Calculated properties

| formula | symmetry | case | functional | remark | result |
|---|---|---|---|---|---|
| amorphous In-Ga-Zn-O (In:Ga:Zn = 3:2:1) | - | O atom (bonded to 1 In, 1 Ga and 1 Zn; to 1 In, 1 Ga and 2 Zn without the defect; 2.77 Å from the defect) at an O vacancy holding one H (charge +1; as H on metal; the missing O was bonded to 1 In, 2 Ga and 1 Zn; nearest metals Ga at 1.8 Å, In at 2.0 Å, Ga at 2.6 Å, Zn at 3.1 Å and Ga at 3.2 Å) | HSE06 on r2SCAN geometries | such values missed their lab check; a learned potential made the glass | ¹⁷O NMR quadrupolar coupling parameter C_Q 5.13 MHz |
| extra Ga atom at an interstitial site near the amorphous HfO2/amorphous In3GaZn2O8 interface | - | 3.5 Å into the amorphous HfO2 from interface 1, bonded to 5 O at charge +3, bonded to 1 Hf + 3 O at charge +1 | HSE06 hybrid DFT | one site in one model; one charge is only metastable; not converged with the cell's size; this method missed its lab check; includes rebonding | Franck–Condon (vertical) transition level from charge +2 to +3, above E_v of a-In3GaZn2O8 1.11 eV; structural relaxation energy after vertical charging, q = +2 to q = +3 2.29 eV; mass-weighted distortion ΔQ (+3/+2) 8.6 amu^½ Å |
| amorphous-phase HfOF2 | - | top Hf atom (originally bonded to 6 F) carrying 1 py (py = pyridine), cell area 1.39 nm² | r2SCAN+rVV10 | a state may be metastable; one site of one small amorphous model | Hf Bader charge 2.88 e; net Bader charge of all ligands 0.15 e; distance the Hf atom is displaced outwards 0.20 Å; minimum bond length of the Hf atom to the surface 2.07 Å; number of surface atoms still bonded to the Hf atom 5 |
| wurtzite ZnO | - | Bi incorporated on the Zn sublattice (Bi_Zn), charge +2, spin 1/2, about C3v symmetry, nucleus: Zn with 4 O at 1.92 to 2.05 Å, 2.05 Å from the atom with the most spin, mean of 6 alike | HSE06 hybrid DFT | the isotropic part lacks core polarization | isotropic hyperfine coupling constant of ⁶⁷Zn -2.86 MHz; Zn-67 anisotropic HFCC A_dip (A∥ = A_iso + 2A_dip) 0.34 MHz |
| vacant O site near the junction of SiO2 with the (001) surface of Ge | - | 0.4 Å from interface 2 into the Ge, bonded to 2 Ge atoms | TASK | one site in one model; one charge is only metastable; the same calculation in HSE06 missed its lab check | E_t − E_v (0/-1), Ge 1.74 eV; E_t − E_v (0/-2), Ge 1.07 eV |
| the gas-phase dissociative ionization e⁻ + MoCl4(OH) → MoCl4⁺ + OH + 2 e⁻ | - | - | CCSD(T)//ωB97X-D3(BJ) | not checked against measurements; some of this molecule's thresholds have a large triples correction | 0 K thermochemical limit for the reaction 11.36 eV |
| α-cristobalite SiO2(101) with 4.9 single silanols per nm² | - | surface O atom (bonded to H and Si, and to Sc of the adsorbate; 0.2 Å above the adsorbate-free surface's top heavy atom) beside intact adsorbed Sc(MeCp)3, coverage 0.61 per nm² | r2SCAN ΔSCF on r2SCAN+rVV10 geometries | its lab check passed, but had no case like this; partly dissociated, with a bond stretched by over 18% | O 1s core ionization energy (relative to the vacuum level of the surface with no adsorbate, calibrated using one experimental peak) 538.83 eV; O 1s binding energy shift relative to the substrate peak 0.86 eV; initial-state part of BE(O 1s) − BE(substrate O 1s) 0.86 eV; O 1s XPS shift due to final-state effects, measured from the substrate's own peak 0.00 eV |
| breakdown of CHCCHCC already adsorbed on iridium (100) into CHCCHC* and adsorbed C | - | - | harmonic transition-state theory on RPBE//rev-vdW-DF2 | - | log₁₀ of the forward rate constant k_f (s⁻¹) at 200 °C 0.6; log₁₀ of the forward rate constant k_f (s⁻¹) at 300 °C 2.8; log₁₀ of the forward rate constant k_f (s⁻¹) at 400 °C 4.4; log10 k_b (s⁻¹ per site, unit coverages) at 300 °C -3.2 |
| bare W(110) | - | surface W atom (bonded to 10 W, and to Br of the adsorbate; level with the adsorbate-free surface's top heavy atom; one of 6 alike) beside reacted Br2 (split into 2 × Br (on W)), coverage 0.88 per nm² | PBEsol ΔSCF on r2SCAN+rVV10 geometries | its lab check passed, but had no case like this; other products may be lower | W 4f7/2 binding energy (referenced to the Fermi level, calibrated to one measured line) 31.26 eV; W 4f7/2 binding energy shift relative to the substrate peak -0.14 eV |
| Pmc21 MgZnO2 doped with 1.3×10^21 cm^-3 In on Zn sites (6.25% substitution) | - | ordered alloy phase, periodic dopants in the neutral charge state, undoped r2SCAN lattice vectors, spin-orbit effects omitted | r2SCAN meta-GGA | the same calculation in HSE06 missed its lab check | calculated bandgap shift of the undoped host with the same number of added electrons and a uniform compensating background -0.030 eV; optical band gap widening (undoped host, same electron concentration, jellium background) 1.085 eV; optical effective mass for the same electron doping modelled by a uniform neutralising background instead of dopants 0.505 m₀; unscreened plasma energy ħω_p of the undoped host at the same electron density in jellium 1.90 eV |
| cyclo[CH(SiCl2)CHCHCHCH] adsorbed on Si/Ti-terminated C54-TiSi2(131) (axes a < b < c) | - | - | rev-vdW-DF2 | some starts fell apart, so it may be short-lived | net Bader charge of the adsorbate -1.60 e; Δφ on adsorption at 1.11 nm² per adsorbate 0.12 eV; maximum harmonic vibrational wavenumber of the adsorbate 3115 cm⁻¹ |
| *Si2H6 + *F → *SiH3SiH2 + *HF on tetragonal MoSi2(112), Si-terminated, with 14.5 F/nm² preadsorbed | - | A = 1.24 nm² | optB88-vdW//rev-vdW-DF2 | the same calculation in rev-vdW-DF2 missed its lab check on clean surfaces' barriers; the surface itself rearranges; an adsorbed state may be short-lived; the layer rearranges into a higher form than its reference, and a lower one may exist; the layer has a lower arrangement that the search missed; the barrier may be too high, as the path starts above the reactants' lowest state; may include a further rebuilding of the surface | reverse activation barrier from the separately adsorbed products 1.57 eV |
| Si2H6* + Cl* → SiH3SiH2* + HCl* at the Si-terminated (110) facet of Mo3Si with 8.9 Cl per nm² already preadsorbed | - | A = 1.35 nm² | harmonic transition-state theory on rev-vdW-DF2 | this method missed its lab check on clean surfaces' barriers; the layer rearranges into a higher form than its reference, and a lower one may exist; the barrier may be too high, as the path starts above the reactants' lowest state; the surface itself rearranges | log10 k_b (s⁻¹ per site, unit coverages) at 300 °C 1.1 |
| ZrO2 | No. 137 | Al incorporated on the Zr sublattice (Al_Zr) | HSE06 hybrid DFT | - | displacement of Al from the lattice site in charge state +3 0.45 Å |
| aqueous Ti-O scission with Cl⁻ as the etching species (Ti(OH)3-OTi(OH)3 cluster for TiO2) | - | pathway with the entering group first bound to the metal, at 1 M etchant with 3 more explicit waters | r2SCAN-D4/SMD//B3LYP-D4 | this method missed its lab check; the change with temperature is unreliable; the metal has fewer neighbors than in many solids, so may react far more easily than its film; the metal may hold too few waters; ωB97M-V's barriers on metals are below measured ones; forms with a further bridge, which can be much lower, were left out | log10 of the per-bond transition state theory rate in s⁻¹ at 80 °C in 1 M etchant 2.7 |
| Si dangling bond with two Si and one O back bonds near the Si(001)/HfSiO4 interface | - | 0.6 Å into the Si from interface 2, the lower (001) face of Si against HfSiO4, total charge 0, reaction: Si-Cl + H2O → Si-OH + HCl | r2SCAN+rVV10 + transition-state theory with a kT/h prefactor | one path at one site in one model; more than one step, with one saddle converged; not checked against measurements | log10(k_f/s⁻¹) with zero-point energy correction at 125 °C -5.5; log10(k_f/s⁻¹) with zero-point energy correction at 400 °C 2.3; base-10 logarithm of the reverse rate constant (s⁻¹) including zero-point energy at 125 °C 10.8; base-10 logarithm of the reverse rate constant (s⁻¹) including zero-point energy at 400 °C 11.9 |